Calculated properties

G0W0@ωB97X-D3(BJ)//ωB97X-D3(BJ) run on gaseous Ru(tBu-dad), name: (1,4-di-tert-butyl-1,4-diazabutadiene)ruthenium (remark: not checked against measurements; a ground state's spin is unsure) finished: binding energy of occupied level 13 (counted from the highest, with levels of like energy grouped) = 11.0 eV, binding energy of occupied level 14 (counted from the highest, with levels of like energy grouped) = 11.4 eV, binding energy of occupied level 15 (counted from the highest, with levels of like energy grouped) = 11.9 eV, binding energy of occupied level 16 (counted from the highest, with levels of like energy grouped) = 12.1 eV, binding energy of occupied level 17 (counted from the highest, with levels of like energy grouped) = 12.2 eV, binding energy of occupied level 18 (counted from the highest, with levels of like energy grouped) = 12.5 eV
G0W0@ωB97X-D3(BJ)//ωB97X-D3(BJ) run on gaseous FeO2, name: iron dioxide (remark: not checked against measurements; a ground state's spin is unsure) finished: binding energy of occupied level 13 (counted from the highest, with levels of like energy grouped) = 15.6 eV, binding energy of occupied level 14 (counted from the highest, with levels of like energy grouped) = 15.9 eV, binding energy of occupied level 15 (counted from the highest, with levels of like energy grouped) = 28.1 eV, binding energy of occupied level 16 (counted from the highest, with levels of like energy grouped) = 28.9 eV
G0W0@ωB97X-D3(BJ)//ωB97X-D3(BJ) run on gaseous RhI2, name: rhodium diiodide (remark: not checked against measurements; a ground state's spin is unsure) finished: binding energy of occupied level 13 (counted from the highest, with levels of like energy grouped) = 20.9 eV, binding energy of occupied level 14 (counted from the highest, with levels of like energy grouped) = 21.4 eV
G0W0@ωB97X-D3(BJ)//ωB97X-D3(BJ) run on gaseous TeO(OH), name: hydroxooxotellurium (remark: not checked against measurements) finished: binding energy of occupied level 13 (counted from the highest, with levels of like energy grouped) = 20.5 eV, binding energy of occupied level 14 (counted from the highest, with levels of like energy grouped) = 28.3 eV, binding energy of occupied level 15 (counted from the highest, with levels of like energy grouped) = 29.0 eV, binding energy of occupied level 16 (counted from the highest, with levels of like energy grouped) = 31.5 eV
G0W0@ωB97X-D3(BJ)//ωB97X-D3(BJ) run on gaseous Ru(EtCp)(CO), name: carbonyl(ethylcyclopentadienyl)ruthenium (remark: not checked against measurements) finished: binding energy of occupied level 13 (counted from the highest, with levels of like energy grouped) = 14.4 eV, binding energy of occupied level 14 (counted from the highest, with levels of like energy grouped) = 14.6 eV, binding energy of occupied level 15 (counted from the highest, with levels of like energy grouped) = 14.7 eV, binding energy of occupied level 16 (counted from the highest, with levels of like energy grouped) = 15.6 eV, binding energy of occupied level 17 (counted from the highest, with levels of like energy grouped) = 16.9 eV, binding energy of occupied level 18 (counted from the highest, with levels of like energy grouped) = 17.8 eV
G0W0@ωB97X-D3(BJ)//ωB97X-D3(BJ) run on gaseous CrO2Cl(NH2), name: amidochlorodioxochromium (remark: not checked against measurements) finished: binding energy of occupied level 13 (counted from the highest, with levels of like energy grouped) = 24.7 eV, binding energy of occupied level 14 (counted from the highest, with levels of like energy grouped) = 27.7 eV, binding energy of occupied level 15 (counted from the highest, with levels of like energy grouped) = 29.2 eV
G0W0@ωB97X-D3(BJ)//ωB97X-D3(BJ) run on gaseous YEt2(NH2), name: amidodiethylyttrium (remark: not checked against measurements) finished: binding energy of occupied level 13 (counted from the highest, with levels of like energy grouped) = 24.7 eV, binding energy of occupied level 14 (counted from the highest, with levels of like energy grouped) = 31.3 eV
G0W0@ωB97X-D3(BJ)//ωB97X-D3(BJ) run on gaseous CrCl3, name: chromium trichloride (remark: not checked against measurements) finished: binding energy of occupied level 13 (counted from the highest, with levels of like energy grouped) = 25.1 eV, binding energy of occupied level 14 (counted from the highest, with levels of like energy grouped) = 25.4 eV
G0W0@ωB97X-D3(BJ)//ωB97X-D3(BJ) run on gaseous GeMe2Cl, name: chlorodimethylgermanium (remark: not checked against measurements) finished: binding energy of occupied level 13 (counted from the highest, with levels of like energy grouped) = 22.6 eV, binding energy of occupied level 14 (counted from the highest, with levels of like energy grouped) = 23.0 eV, binding energy of occupied level 15 (counted from the highest, with levels of like energy grouped) = 24.5 eV
G0W0@ωB97X-D3(BJ)//ωB97X-D3(BJ) run on gaseous Ni(OH)(iPr-amd), name: (N,N'-diisopropylacetamidinato)(hydroxo)nickel (remark: not checked against measurements) finished: binding energy of occupied level 13 (counted from the highest, with levels of like energy grouped) = 11.4 eV, binding energy of occupied level 14 (counted from the highest, with levels of like energy grouped) = 11.8 eV, binding energy of occupied level 15 (counted from the highest, with levels of like energy grouped) = 12.0 eV, binding energy of occupied level 16 (counted from the highest, with levels of like energy grouped) = 12.1 eV, binding energy of occupied level 17 (counted from the highest, with levels of like energy grouped) = 12.3 eV, binding energy of occupied level 18 (counted from the highest, with levels of like energy grouped) = 12.3 eV
G0W0@ωB97X-D3(BJ)//ωB97X-D3(BJ) run on gaseous WO2(NMe2), name: (dimethylamido)dioxotungsten (remark: not checked against measurements) finished: binding energy of occupied level 13 (counted from the highest, with levels of like energy grouped) = 16.7 eV, binding energy of occupied level 14 (counted from the highest, with levels of like energy grouped) = 17.1 eV, binding energy of occupied level 15 (counted from the highest, with levels of like energy grouped) = 21.3 eV, binding energy of occupied level 16 (counted from the highest, with levels of like energy grouped) = 24.0 eV, binding energy of occupied level 17 (counted from the highest, with levels of like energy grouped) = 27.2 eV, binding energy of occupied level 18 (counted from the highest, with levels of like energy grouped) = 27.9 eV
G0W0@ωB97X-D3(BJ)//ωB97X-D3(BJ) run on gaseous PPhCl2, name: dichloro(phenyl)phosphine finished: binding energy of occupied level 13 (counted from the highest, with levels of like energy grouped) = 15.8 eV, binding energy of occupied level 14 (counted from the highest, with levels of like energy grouped) = 17.4 eV, binding energy of occupied level 15 (counted from the highest, with levels of like energy grouped) = 18.8 eV
G0W0@ωB97X-D3(BJ)//ωB97X-D3(BJ) run on gaseous Ta(NtBu)Cl3, name: (tert-butylimido)trichlorotantalum (remark: not checked against measurements) finished: binding energy of occupied level 13 (counted from the highest, with levels of like energy grouped) = 18.1 eV, binding energy of occupied level 14 (counted from the highest, with levels of like energy grouped) = 22.7 eV, binding energy of occupied level 15 (counted from the highest, with levels of like energy grouped) = 23.3 eV, binding energy of occupied level 16 (counted from the highest, with levels of like energy grouped) = 24.7 eV, binding energy of occupied level 17 (counted from the highest, with levels of like energy grouped) = 27.1 eV
G0W0@ωB97X-D3(BJ)//ωB97X-D3(BJ) run on gaseous Hthd, name: 2,2,6,6-tetramethyl-3,5-heptanedione (enol) finished: binding energy of occupied level 13 (counted from the highest, with levels of like energy grouped) = 15.4 eV, binding energy of occupied level 14 (counted from the highest, with levels of like energy grouped) = 16.0 eV, binding energy of occupied level 15 (counted from the highest, with levels of like energy grouped) = 17.0 eV, binding energy of occupied level 16 (counted from the highest, with levels of like energy grouped) = 17.6 eV, binding energy of occupied level 17 (counted from the highest, with levels of like energy grouped) = 18.2 eV, binding energy of occupied level 18 (counted from the highest, with levels of like energy grouped) = 20.0 eV
G0W0@ωB97X-D3(BJ)//ωB97X-D3(BJ) run on gaseous Hf(EtCp), name: (ethylcyclopentadienyl)hafnium (remark: not checked against measurements) finished: binding energy of occupied level 13 (counted from the highest, with levels of like energy grouped) = 16.9 eV, binding energy of occupied level 14 (counted from the highest, with levels of like energy grouped) = 17.8 eV, binding energy of occupied level 15 (counted from the highest, with levels of like energy grouped) = 18.2 eV, binding energy of occupied level 16 (counted from the highest, with levels of like energy grouped) = 20.6 eV, binding energy of occupied level 17 (counted from the highest, with levels of like energy grouped) = 22.6 eV, binding energy of occupied level 18 (counted from the highest, with levels of like energy grouped) = 24.9 eV
G0W0@ωB97X-D3(BJ)//ωB97X-D3(BJ) run on gaseous Co(CO)3, name: tricarbonylcobalt (remark: not checked against measurements) finished: binding energy of occupied level 13 (counted from the highest, with levels of like energy grouped) = 34.9 eV
G0W0@ωB97X-D3(BJ)//ωB97X-D3(BJ) run on gaseous GeF(OH)2, name: fluorodihydroxogermanium (remark: not checked against measurements) finished: binding energy of occupied level 13 (counted from the highest, with levels of like energy grouped) = 19.7 eV, binding energy of occupied level 14 (counted from the highest, with levels of like energy grouped) = 31.4 eV, binding energy of occupied level 15 (counted from the highest, with levels of like energy grouped) = 31.9 eV, binding energy of occupied level 16 (counted from the highest, with levels of like energy grouped) = 36.0 eV
G0W0@ωB97X-D3(BJ)//ωB97X-D3(BJ) run on gaseous GeCl(NMe2)2, name: chlorobis(dimethylamido)germanium (remark: not checked against measurements) finished: binding energy of occupied level 13 (counted from the highest, with levels of like energy grouped) = 14.5 eV, binding energy of occupied level 14 (counted from the highest, with levels of like energy grouped) = 15.2 eV, binding energy of occupied level 15 (counted from the highest, with levels of like energy grouped) = 15.5 eV, binding energy of occupied level 16 (counted from the highest, with levels of like energy grouped) = 15.8 eV, binding energy of occupied level 17 (counted from the highest, with levels of like energy grouped) = 16.1 eV, binding energy of occupied level 18 (counted from the highest, with levels of like energy grouped) = 17.4 eV
G0W0@ωB97X-D3(BJ)//ωB97X-D3(BJ) run on gaseous Mo(CO)3(PH3), name: tricarbonyl(phosphine)molybdenum (remark: not checked against measurements) finished: binding energy of occupied level 13 (counted from the highest, with levels of like energy grouped) = 21.8 eV, binding energy of occupied level 14 (counted from the highest, with levels of like energy grouped) = 33.3 eV
G0W0@ωB97X-D3(BJ)//ωB97X-D3(BJ) run on gaseous RhMeCl, name: chloro(methyl)rhodium (remark: not checked against measurements) finished: binding energy of occupied level 13 (counted from the highest, with levels of like energy grouped) = 12.5 eV, binding energy of occupied level 14 (counted from the highest, with levels of like energy grouped) = 14.7 eV, binding energy of occupied level 15 (counted from the highest, with levels of like energy grouped) = 22.4 eV, binding energy of occupied level 16 (counted from the highest, with levels of like energy grouped) = 23.4 eV
G0W0@ωB97X-D3(BJ)//ωB97X-D3(BJ) run on gaseous TaCl4(NSi2H6), name: tetrachloro(disilylamido)tantalum (remark: not checked against measurements) finished: binding energy of occupied level 13 (counted from the highest, with levels of like energy grouped) = 14.4 eV, binding energy of occupied level 14 (counted from the highest, with levels of like energy grouped) = 14.5 eV, binding energy of occupied level 15 (counted from the highest, with levels of like energy grouped) = 15.0 eV, binding energy of occupied level 16 (counted from the highest, with levels of like energy grouped) = 18.1 eV, binding energy of occupied level 17 (counted from the highest, with levels of like energy grouped) = 19.1 eV, binding energy of occupied level 18 (counted from the highest, with levels of like energy grouped) = 24.6 eV
G0W0@ωB97X-D3(BJ)//ωB97X-D3(BJ) run on gaseous MoO2Cl2(NMe3), name: dichlorodioxo(trimethylamine)molybdenum (remark: not checked against measurements) finished: binding energy of occupied level 13 (counted from the highest, with levels of like energy grouped) = 14.9 eV, binding energy of occupied level 14 (counted from the highest, with levels of like energy grouped) = 15.0 eV, binding energy of occupied level 15 (counted from the highest, with levels of like energy grouped) = 17.1 eV, binding energy of occupied level 16 (counted from the highest, with levels of like energy grouped) = 17.6 eV, binding energy of occupied level 17 (counted from the highest, with levels of like energy grouped) = 21.0 eV, binding energy of occupied level 18 (counted from the highest, with levels of like energy grouped) = 23.9 eV
G0W0@ωB97X-D3(BJ)//ωB97X-D3(BJ) run on gaseous GeBrI2, name: bromodiiodogermyl radical (remark: not checked against measurements) finished: binding energy of occupied level 13 (counted from the highest, with levels of like energy grouped) = 12.8 eV, binding energy of occupied level 14 (counted from the highest, with levels of like energy grouped) = 16.4 eV, binding energy of occupied level 15 (counted from the highest, with levels of like energy grouped) = 16.9 eV, binding energy of occupied level 16 (counted from the highest, with levels of like energy grouped) = 21.4 eV, binding energy of occupied level 17 (counted from the highest, with levels of like energy grouped) = 22.0 eV, binding energy of occupied level 18 (counted from the highest, with levels of like energy grouped) = 24.4 eV
G0W0@ωB97X-D3(BJ)//ωB97X-D3(BJ) run on gaseous Ta(SiH3)F4, name: tetrafluoro(silyl)tantalum (remark: not checked against measurements) finished: binding energy of occupied level 13 (counted from the highest, with levels of like energy grouped) = 36.2 eV, binding energy of occupied level 14 (counted from the highest, with levels of like energy grouped) = 37.0 eV
G0W0@ωB97X-D3(BJ)//ωB97X-D3(BJ) run on gaseous IF2, name: iodine difluoride (remark: not checked against measurements) finished: binding energy of occupied level 13 (counted from the highest, with levels of like energy grouped) = 24.0 eV, binding energy of occupied level 14 (counted from the highest, with levels of like energy grouped) = 35.9 eV
G0W0@ωB97X-D3(BJ)//ωB97X-D3(BJ) run on gaseous Pd(allyl)(OH), name: (allyl)(hydroxo)palladium (remark: not checked against measurements) finished: binding energy of occupied level 13 (counted from the highest, with levels of like energy grouped) = 17.4 eV, binding energy of occupied level 14 (counted from the highest, with levels of like energy grouped) = 19.7 eV, binding energy of occupied level 15 (counted from the highest, with levels of like energy grouped) = 22.7 eV, binding energy of occupied level 16 (counted from the highest, with levels of like energy grouped) = 26.3 eV, binding energy of occupied level 17 (counted from the highest, with levels of like energy grouped) = 28.1 eV
G0W0@ωB97X-D3(BJ)//ωB97X-D3(BJ) run on gaseous VO(OMe)2, name: dimethoxooxovanadium (remark: not checked against measurements) finished: binding energy of occupied level 13 (counted from the highest, with levels of like energy grouped) = 16.1 eV, binding energy of occupied level 14 (counted from the highest, with levels of like energy grouped) = 22.3 eV, binding energy of occupied level 15 (counted from the highest, with levels of like energy grouped) = 27.5 eV, binding energy of occupied level 16 (counted from the highest, with levels of like energy grouped) = 30.6 eV
G0W0@ωB97X-D3(BJ)//ωB97X-D3(BJ) run on gaseous MoCl5(OSiMe3), name: pentachloro(trimethylsiloxo)molybdenum (remark: not checked against measurements) finished: binding energy of occupied level 13 (counted from the highest, with levels of like energy grouped) = 14.9 eV, binding energy of occupied level 14 (counted from the highest, with levels of like energy grouped) = 15.4 eV, binding energy of occupied level 15 (counted from the highest, with levels of like energy grouped) = 15.5 eV, binding energy of occupied level 16 (counted from the highest, with levels of like energy grouped) = 18.2 eV, binding energy of occupied level 17 (counted from the highest, with levels of like energy grouped) = 22.8 eV, binding energy of occupied level 18 (counted from the highest, with levels of like energy grouped) = 23.7 eV
G0W0@ωB97X-D3(BJ)//ωB97X-D3(BJ) run on gaseous BMe2(OEt), name: ethoxydimethylborane (remark: not checked against measurements) finished: binding energy of occupied level 13 (counted from the highest, with levels of like energy grouped) = 20.6 eV, binding energy of occupied level 14 (counted from the highest, with levels of like energy grouped) = 22.1 eV, binding energy of occupied level 15 (counted from the highest, with levels of like energy grouped) = 22.8 eV, binding energy of occupied level 16 (counted from the highest, with levels of like energy grouped) = 24.4 eV, binding energy of occupied level 17 (counted from the highest, with levels of like energy grouped) = 31.5 eV
G0W0@ωB97X-D3(BJ)//ωB97X-D3(BJ) run on gaseous Rh(hfac)(C2H4)2, name: bis(ethylene)(hexafluoroacetylacetonato)rhodium (remark: not checked against measurements) finished: binding energy of occupied level 13 (counted from the highest, with levels of like energy grouped) = 14.7 eV, binding energy of occupied level 14 (counted from the highest, with levels of like energy grouped) = 15.1 eV, binding energy of occupied level 15 (counted from the highest, with levels of like energy grouped) = 15.2 eV, binding energy of occupied level 16 (counted from the highest, with levels of like energy grouped) = 15.4 eV, binding energy of occupied level 17 (counted from the highest, with levels of like energy grouped) = 15.8 eV, binding energy of occupied level 18 (counted from the highest, with levels of like energy grouped) = 15.9 eV
G0W0@ωB97X-D3(BJ)//ωB97X-D3(BJ) run on gaseous Rh(acac)(C2H4)2, name: (acetylacetonato)bis(ethylene)rhodium (remark: not checked against measurements) finished: binding energy of occupied level 13 (counted from the highest, with levels of like energy grouped) = 13.2 eV, binding energy of occupied level 14 (counted from the highest, with levels of like energy grouped) = 13.6 eV, binding energy of occupied level 15 (counted from the highest, with levels of like energy grouped) = 13.7 eV, binding energy of occupied level 16 (counted from the highest, with levels of like energy grouped) = 14.2 eV, binding energy of occupied level 17 (counted from the highest, with levels of like energy grouped) = 14.3 eV, binding energy of occupied level 18 (counted from the highest, with levels of like energy grouped) = 14.5 eV
G0W0@ωB97X-D3(BJ)//ωB97X-D3(BJ) run on gaseous SiCpH3, name: (cyclopentadienyl)silane finished: binding energy of occupied level 13 (counted from the highest, with levels of like energy grouped) = 18.5 eV